Calculated properties

compound	functional	result
O-covered Co monolayer on Co/Cu(111)	the mean of r2SCAN and BEEF-vdW	O adsorption energy at 1/4 ML coverage -2.64 eV; ΔWF at 1/4 ML coverage 0.59 eV; surface–subsurface layer swap energy with adsorbed O 0.00 eV atom⁻¹
P for Si in plane 3 (site 1, with 4 Si as neighbours) at a contact of amorphous Ti0.50(Si,Ge)0.50 on Si0.5Ge0.5, sample 23	r²SCAN	change in volume relative to the undoped structure -1.72 Å³; energy retained once the dopant has been removed 0.00030 eV; magnitude of the volume change remaining once the dopant is removed 0.038 Å³
Ge hopping along Si⁰-Si²⁺-O at a Si(001)/SiO2 interface, model A (entry 38: Si-Si 2.34 Å, Si-O-Si 143°)	HSE06 (VASP, on a learned potential's structure, mesh: 2)	formation energy E_f relative to the atom in bulk crystalline Si 5.20 eV
a Σ5(210) grain boundary in Co with S in hole 1	r²SCAN	segregation energy per defect -1.95 eV; grain boundary energy -0.83 J m-2; excess free volume 0.778 angstrom; grain boundary specific resistivity 1.349 fΩ m²
Si(110)/SiO2 interface (model C) with an atom of bismuth migrating along Si³⁺–O–Si⁴⁺ (bridge 5, bridging angle 132°)	HSE06	energy difference for the hop (final minus initial) 0.07 eV; diffusion barrier 0.68 eV
Ga substituting for Si on the film side of the interface between Si and amorphous Ti0.50Si0.50 (sample 3, site 1, coordinated by 4 Ti and 3 Si)	r2SCAN (VASP, relaxed)	E_seg relative to the bulk -0.86 eV; electron SBH shift 0.02 eV; change in volume relative to the undoped structure 2.01 Å³
oxygen on a monolayer of Pt on Ru(0001), after 1000 L of O2 at 450 K	kinetic Monte Carlo on the mean of r2SCAN and BEEF-vdW	oxygen surface coverage 0.00 ML
the insertion of SiH(SiH3) into H3Si-PH2	MP2 (PySCF)	insertion activation energy ΔE‡ -47.05 kJ/mol